Calculated properties

- Ba2 N2 Zn1 (I4/mmm, no. 139): PBE D_calc 5.35 g/cc, formation energy with respect to competing phases -23 meV per atom, E_coh 3.54 eV atom⁻¹
- rubidium calcium bromide (Pnma, no. 62): r2SCAN+rVV10 D_calc 3.55 g/cc, E_coh 3.71 eV atom⁻¹
- In4Ga2Bi3 (R-3m): r2SCAN D_calc 8.19 g/cc, E_coh 2.33 eV atom⁻¹, electronic DOS g(EF) 0.522 per eV per atom
- Al1 Rh1 Ti1 (Pnma, no. 62), NM calculation: r2SCAN D_calc 6.73 g/cc, E_coh 5.41 eV atom⁻¹, electronic DOS g(EF) 0.558 per eV per atom
- Na3Lu2Cl9 (P1): r2SCAN+rVV10 D_calc 3.49 g/cc, formation energy with respect to competing phases 25 meV per atom, E_coh 4.14 eV atom⁻¹
- Sr2Fe3O6Te (I4/mmm): r2SCAN D_calc 3.98 g/cc, formation energy with respect to competing phases 8 meV per atom, E_coh 5.12 eV atom⁻¹
- Li6SrON2 (R3m): r2SCAN D_calc 2.81 g/cc, formation energy with respect to competing phases 37 meV per atom, E_coh 3.30 eV atom⁻¹
- Co1 Fe1 O6 Sr2 (P4_2/mnm, no. 136): r2SCAN+U D_calc 5.62 g/cc, formation energy with respect to competing phases 33 meV per atom, electronic DOS g(EF) 0.17 per eV per atom
- Ca3Zn5Ge (Imm2): r2SCAN D_calc 4.67 g/cc, E_coh 2.33 eV atom⁻¹, electronic DOS g(EF) 0.481 per eV per atom
- CrWCl4F2 (P4/m): r2SCAN+U D_calc 4.04 g/cc, formation energy with respect to competing phases 183 meV per atom
- Al2 As2 K2 O7 (Cm, no. 8): r2SCAN+rVV10 D_calc 3.06 g/cc, formation energy with respect to competing phases 42 meV per atom, E_coh 5.04 eV atom⁻¹
- KFePdF6 (F-43m): r2SCAN+U D_calc 3.85 g/cc, formation energy with respect to competing phases 13 meV per atom
- Cl2 Ge2 O3 (R-3, no. 148): r2SCAN+D4 D_calc 3.19 g/cc, formation energy with respect to competing phases 94 meV per atom
- CdZnNI (Pnma): r2SCAN D_calc 5.86 g/cc, E_coh 2.39 eV atom⁻¹
- F12 Mn2 Zn3 (C2/m, no. 12): r2SCAN+U+rVV10 D_calc 4.35 g/cc, formation energy with respect to competing phases 29 meV per atom
- cobalt(III) oxide (Pbcn, no. 60): r2SCAN+U D_calc 6.70 g/cc, formation energy with respect to competing phases 93 meV per atom; vs observed: Co2O3 (hexagonal): density 5.18 g/cm³
- K1 Nb1 O5 Ti1 (Pnma, no. 62): r2SCAN D_calc 3.84 g/cc, formation energy with respect to competing phases 3 meV per atom, E_coh 6.25 eV atom⁻¹
- phosphorus triiodide (P6_3, no. 173): optB86b-vdW D_calc 4.45 g/cc, formation energy with respect to competing phases 20 meV per atom; vs observed: density 4.18 g/cm³ (hexagonal, X-ray density)
- Cl8 Th1 Zr1 (C2, no. 5): r2SCAN+rVV10 D_calc 3.75 g/cc, E_coh 4.58 eV atom⁻¹
- Cr1 F6 K1 Tl2 (Fm-3m, no. 225): r2SCAN+U D_calc 5.98 g/cc, formation energy with respect to competing phases -19 meV per atom
- V2Se (P4/nmm): r2SCAN D_calc 6.10 g/cc, formation energy with respect to competing phases 177 meV per atom, E_coh 4.49 eV atom⁻¹, electronic DOS g(EF) 0.52 per eV per atom
- Bi1 Hf1 K1 S4 (Pmma, no. 51): r2SCAN D_calc 4.54 g/cc, E_coh 4.36 eV atom⁻¹
- Co8 Cu3 Ni3 (R-3m, no. 166): r2SCAN D_calc 9.17 g/cc, formation energy with respect to competing phases 34 meV per atom, E_coh 4.52 eV atom⁻¹, electronic DOS g(EF) 0.81 per eV per atom
- double perovskite Ba2AgIO6: r2SCAN D_calc 6.63 g/cc, formation energy with respect to competing phases -16 meV per atom, E_coh 4.18 eV atom⁻¹